Re (space group P6_3/mmc, hexagonal), freestanding 2.23 nm (0001) film, number of atomic layers N = 10 by RPBE on rescaled r2SCAN geometries (remark: not checked against measurements) → formation energy per atom relative to the parent bulk crystal at 0 K 0.202 eV/atom, surface excess energy based on nominal area at 0 K 2.42 J m-2
Ta2N (space group P-3m1, trigonal), freestanding 1.87 nm (01-11) film, slab of 24 atomic layers cleaved to leave Ta 0.18 Å above the underlying N plane on each face by RPBE on rescaled r2SCAN geometries (remark: not checked against measurements) → formation energy per atom relative to the parent bulk crystal at 0 K 0.149 eV/atom, surface excess energy based on nominal area at 0 K 1.64 J m-2
HfN (space group Fm-3m, cubic), free-standing [100] NW (diameter 1.02 nm), 32-atom Hf16N16 repeat unit by r²SCAN (remark: not checked against measurements) → formation energy per atom relative to the parent bulk crystal at 0 K 0.594 eV/atom, surface excess energy based on nominal area at 0 K 2.11 J m-2
AlOs (space group Pm-3m, cubic), freestanding 1.48 nm (110) film, number of atomic layers N = 7 by PBEsol on rescaled r2SCAN geometries (remark: not checked against measurements) → formation energy per atom relative to the parent bulk crystal at 0 K 0.307 eV/atom, surface excess energy based on nominal area at 0 K 2.71 J m-2
AlMo3 (space group Pm-3n, cubic), free-standing [100] NW (diameter 0.97 nm), 24-atom Al6Mo18 repeat unit by RPBE on rescaled r2SCAN geometries (remark: not checked against measurements) → formation energy per atom relative to the parent bulk crystal at 0 K 1.097 eV/atom, surface excess energy based on nominal area at 0 K 2.76 J m-2
Al3Hf (space group I4/mmm), free-standing 0.7 nm thick (112) film, D022 structure, 3 atomic layers by PBEsol on rescaled r2SCAN geometries (remark: not checked against measurements) → formation energy per atom relative to the parent bulk crystal at 0 K 0.522 eV/atom, surface excess energy based on nominal area at 0 K 1.74 J m-2
AlCu3 (space group Pmmn, orthorhombic), freestanding 0.39 nm (010) film, 3 atomic planes, both surfaces terminated by mixed Al-Cu layers, setting with b longer than a by RPBE on rescaled r2SCAN geometries (remark: not checked against measurements) → energy per atom relative to the bulk crystal at 0 K (excess atoms referenced to Al metal) 0.483 eV/atom, E_excess/A_nominal at 0 K (surplus atoms vs. metallic Al) 1.18 J m-2
NbSi2 (space group P6_222, hexagonal), free-standing [10-10] NW (diameter 0.82 nm), 30-atom Nb10Si20 repeat unit by RPBE on rescaled r2SCAN geometries (remark: not checked against measurements) → formation energy per atom relative to the parent bulk crystal at 0 K 0.803 eV/atom, surface excess energy based on nominal area at 0 K 1.77 J m-2
Al3Cu2 (space group P-3m1, trigonal), free-standing [2-1-10] NW (diameter 1.16 nm), 30-atom Al18Cu12 repeat unit by PBEsol on rescaled r2SCAN geometries (remark: not checked against measurements) → formation energy per atom relative to the parent bulk crystal at 0 K 0.502 eV/atom, surface excess energy based on nominal area at 0 K 1.61 J m-2
IrAl (space group Pm-3m), free-standing 2 nm diameter [111] nanowire, 122 atoms per repeat, as Al61Ir61 by r²SCAN (remark: not checked against measurements) → formation energy per atom relative to the parent bulk crystal at 0 K 0.386 eV/atom, surface excess energy based on nominal area at 0 K 2.31 J m-2
IrAl3 (space group P6_3/mmc, hexagonal), freestanding 0.77 nm (0001) film, 6 atomic planes thick, aluminum outermost on each side, initially 1.32 Å from the aluminum–iridium plane beneath by r²SCAN (remark: not checked against measurements; magnetic here, unlike the bulk, perhaps spuriously) → formation energy per atom relative to the parent bulk crystal at 0 K 0.371 eV/atom, surface excess energy based on nominal area at 0 K 1.50 J m-2
ZrN (space group Fm-3m, cubic), freestanding 2.29 nm (100) film, number of atomic layers N = 10 by RPBE on rescaled r2SCAN geometries (remark: not checked against measurements) → formation energy per atom relative to the parent bulk crystal at 0 K 0.078 eV/atom, surface excess energy based on nominal area at 0 K 1.17 J m-2
Al3Pd2 (space group P-3m1, trigonal), freestanding 0.8 nm (10-10) film, 7-layer slab, Al-terminated on both sides by r²SCAN (remark: not checked against measurements) → energy per atom relative to the bulk crystal at 0 K (excess atoms referenced to Al metal) 0.361 eV/atom, E_excess/A_nominal at 0 K (surplus atoms vs. metallic Al) 1.46 J m-2
ScAl (space group Pm-3m), free-standing 0.47 nm diameter [100] nanowire, 3 atoms per repeat, as Al2Sc by PBEsol on rescaled r2SCAN geometries (remark: not checked against measurements; the relaxation wasn't fully converged) → energy per atom relative to the bulk crystal at 0 K (excess atoms referenced to Al metal) 1.702 eV/atom, E_excess/A_nominal at 0 K (surplus atoms vs. metallic Al) 1.68 J m-2
TaSi2 (space group P6_222, hexagonal), free-standing [2-1-10] NW (diameter 1.07 nm), 30-atom Ta10Si20 repeat unit by RPBE on rescaled r2SCAN geometries (remark: not checked against measurements; partly reconstructed from the ideal cut) → formation energy per atom relative to the parent bulk crystal at 0 K 0.727 eV/atom, surface excess energy based on nominal area at 0 K 2.13 J m-2
Co (space group P6_3/mmc, hexagonal), free-standing [10-10] NW (diameter 1.19 nm), 46 atoms per period by GGA-PBEsol (remark: not checked against measurements) → formation energy per atom relative to the parent bulk crystal at 0 K 0.657 eV/atom, surface excess energy based on nominal area at 0 K 3.04 J m-2
ScAl3 (space group Pm-3m, cubic), free-standing [100] NW (diameter 2.53 nm), 120-atom Al90Sc30 repeat unit by PBEsol on rescaled r2SCAN geometries (remark: not checked against measurements) → formation energy per atom relative to the parent bulk crystal at 0 K 0.278 eV/atom, surface excess energy based on nominal area at 0 K 1.66 J m-2
ScAl2 (space group Fd-3m, cubic), freestanding 1.69 nm (110) film, 13-layer slab, Al-terminated on both sides by RPBE on rescaled r2SCAN geometries (remark: not checked against measurements) → energy per atom relative to the bulk crystal at 0 K (excess atoms referenced to Al metal) 0.165 eV/atom, E_excess/A_nominal at 0 K (surplus atoms vs. metallic Al) 1.21 J m-2
MoSi2 (space group I4/mmm, tetragonal), free-standing [100] NW (diameter 2.04 nm), 78-atom Mo26Si52 repeat unit by PBEsol on rescaled r2SCAN geometries (remark: not checked against measurements) → formation energy per atom relative to the parent bulk crystal at 0 K 0.460 eV/atom, surface excess energy based on nominal area at 0 K 2.82 J m-2
Al3Os2 (space group I4/mmm, tetragonal), freestanding 2.12 nm (001) film, slab of 15 atomic layers cleaved to leave Al 1.26 Å above the underlying Os plane on each face by PBEsol on rescaled r2SCAN geometries (remark: not checked against measurements) → formation energy per atom relative to the parent bulk crystal at 0 K 0.132 eV/atom, surface excess energy based on nominal area at 0 K 1.64 J m-2
TaC (space group Fm-3m, cubic), freestanding 2.23 nm (100) film, number of atomic layers N = 10 by RPBE on rescaled r2SCAN geometries (remark: not checked against measurements) → formation energy per atom relative to the parent bulk crystal at 0 K 0.084 eV/atom, surface excess energy based on nominal area at 0 K 1.33 J m-2
Al3Ti (space group I4/mmm), free-standing 2.88 nm thick (101) film, D022 structure, 33 atomic layers, both faces Al-terminated and cut 0.87 Å above the next Al layer by r²SCAN (remark: not checked against measurements) → energy per atom relative to the bulk crystal at 0 K (excess atoms referenced to Al metal) 0.111 eV/atom, E_excess/A_nominal at 0 K (surplus atoms vs. metallic Al) 1.65 J m-2